Within SCAN, Au1 Ca2 N1 [R-3m, #166] (remark: doubtful: it includes the strain energy of another functional's geometry) is found to have a formation energy of -0.95 eV/atom.